Simulation summary

Formula & Symmetry & Case & Method & Result \\
\hline
MgB$_4$ & No. 62 & biaxially strained by +2.4% in the (100) plane, cell otherwise fixed & DFT-HSE06 & mean nearest-neighbour distance 1.868 Å; minimum first-shell distance around B 1.720 Å; maximum first-shell B–neighbour separation r$_{max}$ 1.845 Å \\
CuTa$_2$ & No. 69 & lattice fixed to that of Ta$_2$Au & DFT-r2SCAN & mean nearest-neighbour distance 2.828 Å; average distance from the Cu site to its 12 nearest neighbors 2.911 Å \\
Al$_3$Se$_4$ & No. 166 & lattice fixed to that of In$_3$Se$_4$ & r²SCAN+D3(BJ) & mean nearest-neighbour distance 2.609 Å; average distance from the Al site to its 6 nearest neighbors 2.735 Å \\
V5Te2 & I4/mmm & on the lattice of V5Se2 & r²SCAN+D3(BJ) & mean nearest-neighbour distance 2.584 Å; average distance from the Te site to its 5 nearest neighbors 2.692 Å \\
Al$_2$Ga$_5$Sb$_7$ & No. 119 & uniaxial strain ∥ [001]: +2.4%, transverse dimensions constant & DFT-HSE06 & mean nearest-neighbour distance 2.682 Å; minimum first-shell distance around Sb 2.679 Å; maximum first-shell Sb–neighbour separation r$_{max}$ 2.689 Å \\
TiMnLaSi$_2$ & No. 119 & lattice fixed to that of LaMnTiGe$_2$ & DFT-PBEsol & mean nearest-neighbour distance 2.663 Å; average distance from the Si site to its 5 nearest neighbors 2.556 Å \\
Cd₂Sn₂SSeTe₂ & R3m & at the lattice parameters of Sn₂Pb₂SSeTe₂ & DFT-PBEsol & mean nearest-neighbour distance 3.022 Å; average distance from the Cd site to its 6 nearest neighbors 3.021 Å \\
IrZr$_6$Sb$_2$ & No. 189 & biaxially strained by +2.4% in the (0001) plane, cell otherwise fixed & DFT-r2SCAN & mean nearest-neighbour distance 2.905 Å; minimum first-shell distance around Ir 2.710 Å; maximum first-shell Ir–neighbour separation r$_{max}$ 2.710 Å \\
Ga$_7$P$_3$As$_3$Sb & No. 44 & lattice fixed to that of In$_7$P$_3$As$_3$Sb & DFT-r2SCAN & mean nearest-neighbour distance 2.616 Å; average distance from the Ga site to its 4 nearest neighbors 2.636 Å \\
PbCsBr$_3$ & No. 127 & uniaxial strain ∥ [100]: -3%, transverse dimensions constant & DFT-HSE06 & mean nearest-neighbour distance 3.128 Å; minimum first-shell distance around Pb 2.978 Å; maximum first-shell Pb–neighbour separation r$_{max}$ 3.017 Å \\
La3NbO7 & Cmcm & +2.4% uniaxial strain along [010], other dimensions held & DFT-HSE06 & mean nearest-neighbour distance 2.164 Å; minimum first-shell distance around Nb 1.991 Å; maximum first-shell Nb–neighbour separation r$_{max}$ 1.991 Å \\
In$_2$SiO$_5$ & No. 62 & lattice fixed to that of Y$_2$SiO$_5$ & DFT-r2SCAN & mean nearest-neighbour distance 1.823 Å; average first-shell bond length around the In site 2.246 Å \\
Pd$_3$RuGeSi$_3$ & No. 146 & lattice fixed to that of RuCo$_3$GeSi$_3$ & DFT-PBEsol & mean nearest-neighbour distance 2.402 Å; average distance from the Pd site to its 13 nearest neighbors 2.592 Å \\
Y2Zr2Rh3 & R-3m & +1% biaxial strain in the (0001) plane, other dimensions held & DFT-r2SCAN & mean nearest-neighbour distance 2.830 Å; minimum first-shell distance around Rh 2.761 Å; maximum first-shell Rh–neighbour separation r$_{max}$ 3.392 Å \\
GaCu$_2$AuLu$_4$ & No. 166 & lattice fixed to that of Sc$_4$AuCu$_2$Ga & DFT-r2SCAN & mean nearest-neighbour distance 2.824 Å; average first-shell bond length around the Lu site 2.985 Å \\
ordered Mo$_{1.5}$W$_{1.5}$Si & No. 155 & biaxially strained by +2% in the (0001) plane, cell otherwise fixed & DFT-r2SCAN & mean nearest-neighbour distance 2.550 Å; minimum first-shell distance around W 2.482 Å; maximum first-shell W–neighbour separation r$_{max}$ 3.059 Å \\